Calculated properties

baddeleyite (ZrO2), C–C complex (C_O–C_O), charge +2, on the O site with 3 Zr at 2.05 to 2.16 Å, atom: Zr with 5 O at 2.04 to 2.14 Å and 2 C at 2.36 to 2.38 Å, 2.4 Å from the defect by DFT-r2SCAN => Bader charge of Zr (ground state) 2.56 e, change in the Bader charge of Zr (from the perfect crystal) -0.10 e
ZrHfO4 (Pc, monoclinic), Al–vacancy complex (Al_Hf–Vac_O), ferroelectric orthorhombic phase with alternating (001) planes of Hf and Zr, q = -1, at the O site neighboring 2 Hf at 2.13–2.25 Å and 2 Zr at 2.13–2.26 Å by DFT-r2SCAN (remark: the vacancy's electrons may be shared out unevenly) => Bader charge of Zr (one atom 4.4 Å from the defect's centre) 2.66 e